Computed values

When an excess hydrogen atom in a-Ti42Si8N50 (in one cell, at the highest saddle of the easiest endless path, with nearby atoms N 1.51, Ti 1.88, Si 1.94 Å away, without zero-point energy) is calculated with r2SCAN (remark: not checked against measurements; for H in metallic glasses such barriers are mostly above the measured ones; a learned potential made the glass), the per-atom activation energy of the permeation coefficient with H2 gas as the reference state is 0.95 eV.
When the band of the bend of OH bonded to Hf and Si (one mode per cell) at the reacting site before the step O-H* + O-HfCl3* → (O)2HfCl2* + HCl (earlier: HfCl4 binds at O-H and loses Cl as HCl) on amorphous SiO2 surface with 4.1 OH groups per nm² (cell area 1.5 nm²) is calculated with r2SCAN+rVV10 (remark: not checked against measurements; one small patch, and a learned potential made the glass), the IIR per cell (E ⊥ surface) is 88 km/mol.
We ran DD-PBE0 on HSE06 geometries on the lithium-nitrogen pair (Li(Zn)–N(O)) in InGaZnO4 in P2/m (Ga and Zn ordered in rows, charge -1, spin 1/2, on the O site with 2 Ga and 2 Zn at a mean 2.03 Å, about Cs symmetry, nucleus: Ga with 4 O at 1.88 to 2.09 Å and 1 N at 1.90 Å, 1.9 Å from the atom with the most spin, mean of 2 alike) and found that its CQ(⁶⁹Ga) is -22.0 MHz and its ∫(ρ↑ − ρ↓) dV over the atom's Voronoi cell is -0.007 electrons.
We ran r2SCAN on r2SCAN+rVV10 geometries on a surface Ru atom (bonded to 3 H and 9 Ru, and to N of the adsorbate; 0.1 Å above the adsorbate-free surface's top heavy atom) beside intact adsorbed BuNH2 on (0001) surface of ruthenium with every fcc hollow occupied by one hydrogen atom (areal coverage of 0.99 per square nanometer) and found that its atoms-in-molecules (AIM) charge on Ru in the ground state is 0.29 e and its Bader charge of Ru with the core hole (hole charge included) is -0.02 e.
When the intermediate in the aqueous cleavage of the Si-O bond of Si(CH3)2(OH)-OSiH3 (a cluster model of a low-k organosilicate) by water (3 further explicit waters, in pure water, associative path; at this point: adduct) is calculated with B3LYP-D4/C-PCM, the internuclear distance of the scissile Si–O bond to the leaving group is 1.813 angstrom.
We ran HISS + transition-state theory with a kT/h prefactor on an As dangling bond (back-bonds to one As, one Ga and one In) near Al2O3 on In0.5Ga0.5As(001) with an As-terminated surface (1.4 Å into the In0.5Ga0.5As from interface 2, the lower As-terminated (001) face of In0.5Ga0.5As against Al2O3, total charge 0, reaction: As-H → bare As + H in a nearby bond) (remark: one path at one site in one model; the bonds that change differ from those named; not checked against measurements) and found that its decadic logarithm of the ZPVE-corrected rate constant of the reverse reaction in s⁻¹ at 125 °C is -7.3 and its decadic logarithm of the ZPVE-corrected rate constant of the reverse reaction in s⁻¹ at 400 °C is 1.2.
When adsorbed C2H4 on Mo(321) is calculated with rev-vdW-DF2, the adsorption zero-point energy difference, adsorbed minus free state is -0.04 eV, the q_Bader(ads) is -0.92 e, the Δφ on adsorption at 1.11 nm² per adsorbate is -0.24 eV and the highest harmonic wavenumber of the adsorbate is 2683 cm^-1.
When HfO2 in the centrosymmetric orthorhombic Pbcn structure with scandium substituting for 6.25% of the cations and fluorine for 3.12% of the anions (σ = 0, single SQS configuration, Hf30Sc2O62F2) is calculated with LDA (remark: not checked against measurements), the shortest pseudocubic lattice parameter is 4.880 angstrom, the intermediate-length cell edge in the pseudocubic setting is 5.151 angstrom and the largest pseudocubic lattice parameter is 5.643 angstrom.
We ran RPBE//rev-vdW-DF2 on the Ni2Al3(01-11) surface in P-3m1 (outer planes as cut: Al/Ni/Al/Ni at depths of 0.0/0.4/0.9/1.4 Å, axes: 4.0 × 4.0 × 4.9 Å) (remark: not checked against measurements) and found that its E_surf is 1.51 J/m^2.
When gaseous Mo(CH3O)(OH)Cl2 is calculated with ωB97X-D3(BJ), the electric dipole moment is 2.78 D.
We ran r2SCAN on HSE06 geometries on Ti on Hf's site next to a vacancy of O in monoclinic HfO2 in P21/c (charge 0, spin 1, on the O site with 3 Hf at a mean 2.08 Å, about C1 symmetry, nucleus: Hf with 7 O at 2.05 to 2.25 Å, 6.19 Å from the atom with the most spin) (remark: hardly checked against measurements for such a metal; the isotropic part lacks core polarization) and found that its isotropic hyperfine coupling constant of ¹⁷⁷Hf is 5.07 MHz and its ¹⁷⁷Hf anisotropic hyperfine parameter b (A∥ = a + 2b) is 0.22 MHz.
We ran HSE06 on interstitial H near the interface of SiO2 on Si(110) (0.2 Å into the Si from interface 1, bonded to 1 Si at charge +1, bonded to 1 Si at charge -1) (remark: one site in one model; its depth differs with its charge) and found that its spin-only total magnetic moment of the supercell, charge state -1 is 0.00 μB, its shortest bond distance from the H atom, to a neighbouring Si, charge state -1 is 1.505 angstrom and its IAO partial charge on H (charge state -1) is -0.13 e.
We ran r2SCAN + T-matrix on substitutional iron in Si (defect charge -1, spin magnetic moment 1 μB) (remark: not checked against measurements; leaves out scattering by the defect's spin or reorientation; rough, as its electronic state depends on the k-points) and found that its resonance frequency for phonon scattering is 1.3 THz.
When the gallium self-interstitial in GaN (lowest-energy configuration for each charge state) is calculated with HSE06 (remark: not checked against measurements), the (2+/+) double donor level above the valence band is 2.02 eV, the shift per unit pressure of the (+2/+1) defect level measured from the valence band edge, ET − EV is 10 meV/GPa and the pressure dependence of the (+2/+1) level depth below EC, d(EC − ET)/dP is 28 meV/GPa.
We ran transition-state theory on rev-vdW-DF2//r2SCAN+rVV10 on isopropoxodimethylaluminium adsorbed on a full inhibitor layer of acetylacetone (enol) (bound by Hacac + OH* → C5H7O2* + H2O; 3.6 per nm²), less one molecule per cell, on OH-terminated amorphous Al2O3 (7.2 OH nm⁻²) (10 Pa gas pressure, 1.11 nm² cell) (remark: not checked against measurements; a better pose may have been missed; one patch of a glass that a learned potential made; the slab has a lower form; with estimated vibrations) and found that its common logarithm of the fraction of sites occupied by the intact molecule at equilibrium at 250 °C, disregarding reactions is -7.3.
When the reaction HfCp2Cl2 → Hf(C5H5)2Cl* + Cl* (HfCp2Cl2 = dichlorobis(cyclopentadienyl)hafnium) on hydroxylated (-111) surface of monoclinic ZrO2, with 4.5 bridging OH groups per nm² (10 Pa gas pressure, 1.33 nm² cell) is calculated with transition-state theory on rev-vdW-DF2//r2SCAN+rVV10 (remark: this method missed its lab check on sticking probabilities), the base-10 logarithm of the reverse rate coefficient in s⁻¹ at 250 °C is 8.2.
When H bound to the Mo vacancy in Mo2C in Pbcn (H coordination: 3 Mo + 1 C, incl. E_f of the Mo vacancy, μ_H from H2(g), μ_Mo from elemental Mo) is calculated with r2SCAN (remark: not checked against measurements), the solution energy E_sol excluding zero-point energy is 2.33 eV and the zero-point-corrected energy of solution ΔE_sol is 2.38 eV.
We ran RPBE on rescaled r2SCAN geometries on a freestanding 4.04-nm-thick (100)-oriented thin film of Ir in Fm-3m (21-layer slab at 300 K, current in the [001] direction) (remark: not checked against measurements; a lower magnetic state may have been missed) and found that its width-normalized ballistic conductance is 91.4 G₀/nm, its Sharvin conductance per unit area is 1.73 ×10¹⁵ S/m², its ballistic conductance per unit area relative to bulk is 0.863 and its CRTA conductivity divided by the bulk value at identical τ is 0.729.
We ran PBE0-D3(BJ)//ωB97X-D3(BJ) on the gas-phase ion-pair formation e⁻ + NbOBr3 → NbBr3⁺ + O⁻ + e⁻ (remark: not checked against measurements) and found that its thermodynamic threshold (T = 0 K) is 13.66 eV.
We ran r2SCAN with HSE06 band edges on a selenium-for-carbon substitution in 3C-SiC in F-43m and found that its (2+/+) double donor level above the valence band is 1.98 eV and its (2+/+) double donor level below the conduction band is 0.24 eV.
We ran LAK ΔSCF on r2SCAN geometries on a metal with a share of the trapped electrons at an O vacancy (charge 0) in amorphous oxide with a metal composition of In:Ga:Zn = 1:1:2 (remark: not checked against measurements; a learned potential made the glass; some sites include a lasting rearrangement of the glass) and found that its Ga 2p core-level shift (CLS) averaged over 14 Ga sites and referenced to the mean Ga binding energy in the defect-free film is -0.37 eV, its minimum Ga 2p core-level binding-energy shift over 14 Ga sites (relative to the Ga mean in the defect-free film) is -0.80 eV, its highest Ga 2p core-level shift among 14 Ga sites, relative to the mean Ga 2p binding energy of the defect-free film is 0.11 eV and its Ga 2p ΔBE spread (1σ over the 14 selected sites that are Ga) is 0.27 eV.
We ran PBE0-D3(BJ)//ωB97X-D3(BJ) on the gas-phase dissociative electron attachment e⁻ + Ni(vtms)(CO)2 → Ni(CO)2⁻ + SiMe3(vinyl) (vtms: vinyltrimethylsilane) (remark: not checked against measurements; the double hybrid and the other functionals disagree) and found that its thermodynamic threshold (T = 0 K) is 0.90 eV.
When SiF2I* → SiF2* + I* on Ni/Si-terminated NiSi(111) is calculated with harmonic transition-state theory on optB88-vdW//rev-vdW-DF2 (remark: the same calculation in rev-vdW-DF2 missed its lab check on barriers), the log10 of the forward rate constant in s⁻¹ at 200 °C is 10.5, the log10 of the forward rate constant in s⁻¹ at 300 °C is 10.8, the log10 of the forward rate constant in s⁻¹ at 400 °C is 11.1 and the common logarithm of the rate constant of the back reaction in s⁻¹ per site, at 300 °C and unit coverages is 6.1.
When a Ga atom (bonded to 5 O at 1.84 to 2.09 Å) in amorphous oxide with a metal composition of In:Ga:Zn = 1:3:2 (pristine, quenched model 7) is calculated with r2SCAN (remark: such values missed their lab check; a learned potential made the glass; the sign means little, as η is near 1), the ⁷¹Ga quadrupolar coupling constant C_Q is 16.3 MHz and the quadrupolar asymmetry parameter ηQ is 0.91.